crystal & symmetry & case & functional & result & expt. \\
\hline
YAP (yttrium orthoaluminate) & - & temperature: 300, grain: 20 & r2SCAN meta-GGA & r2SCAN-BTE phonon thermal conductivity at room temperature, maximised over all directions 12.41 W/(m K); direction-averaged phonon thermal conductivity of the isotopically pure crystal at room temperature from the Boltzmann transport equation with r2SCAN 11.41 W/(m K); 4ph scattering rate Γ_4ph normalised by the total rate for heat-carrying modes at room temperature (BTE with r2SCAN force constants) 3.0 %; Λ at κ_cum/κL = 0.5 (r2SCAN phonon BTE, 300 K) 87.1 nm; aa component of the lattice thermal conductivity tensor at room temperature (BTE with r2SCAN force constants) 9.99 W/(m K); κL along b at room temperature (r2SCAN, phonon BTE) 12.41 W/(m K) & thermal conductivity = 11 W/(m K) (orthorhombic, single crystal, 300 K, undoped) \\
Sc2CoNi & Fm-3m & (110) surface & r²SCAN+rVV10 & electron work function 4.0 eV & - \\
AlCrO2(OH)2 & Pm & - & r²SCAN+U, for one domain at 0 K & unsigned longitudinal piezoelectric modulus d in the c direction 2.1 pC/N & - \\
WBe2 & Fd-3m & (311) surface & r2SCAN meta-GGA & γ_surf 3.7 J/m^2 & - \\
413 MAX phase AlTi4N3 & - & spin-orbit: if heavy & r2SCAN meta-GGA & electrical resistivity of a square nanowire 8 nm wide at room temperature (r2SCAN, with any SOC correction) 98.8 uOhm cm & - \\
RaPo & Fm-3m & - & r2SCAN meta-GGA & magnetic moment 0.0 μB/atom & - \\
ε-tantalum nitride & P-62m & - & r²SCAN, from the Fermi surface & average plasma frequency ωp 3.24 eV & - \\
BaLaThCuAu2Bi4 & Cc & - & r²SCAN+rVV10 & shear modulus μ 37 GPa; E-modulus 94 GPa & - \\
zinc tin oxide ZnSnO2 & Cmc21 & - & HSE06 with spin-orbit coupling where it matters, at 300 K & n-type DOS effective mass md* at the HSE06 level 0.82 m0 & - \\
intermetallic LiPtGa & P63/mmc & - & r2SCAN meta-GGA & calculated density 10.36 g/cc; E_coh 4.10 eV per atom; electronic DOS g(EF) 0.30 per eV per atom & - \\
Ag2Te17 & C2 & temperature: 600, bands: hse06, carriers: electrons, doping: 19 & strained cells' stresses (r²SCAN+rVV10) & P-wave modulus (AMSET input) 46 GPa & - \\
Y2CS & Fd-3m & - & HSE06 hybrid DFT & magnetic moment 0.0 μB/atom & - \\
LiTaN2 & R-3m & (0001) surface & r²SCAN+rVV10 & γ_surf 1.1 J/m^2 & - \\
intermetallic Lu4ScRu3 & P4/mmm & - & r2SCAN meta-GGA & E_f -0.4 eV per atom & - \\
cesium palladium hydride Cs6PdH2 & P-3m1 & - & r²SCAN+rVV10 & volume 66 A^3/atom & - \\
intermetallic Hf18Rh2Bi7 & P-62m & - & r2SCAN meta-GGA & magnetic moment 0.0 μB/atom & - \\